Computed values

Cu incorporated on the Pt sublattice (Cu<sub>Pt</sub>) (12-fold site) in Ti<sub>5</sub>Pt<sub>3</sub> (P-4m2, No. 115) (1 in 12) was studied in r²SCAN+rVV10, where its density of states N(E) averaged over approximately E<sub>F</sub> ± 0.4 eV equals 0.798 states/eV per atom.
In incorporated on the Cr sublattice (In<sub>Cr</sub>) in L12-ordered CrPt<sub>3</sub> (1 in 8) was studied in rVV10, where its density of states N(E) averaged over approximately E<sub>F</sub> ± 0.4 eV equals 1.087 states/eV per atom, its degree of spin polarisation around E<sub>F</sub> equals 55.62 % and its maximum local spin moment equals 2.772 Bohr magnetons.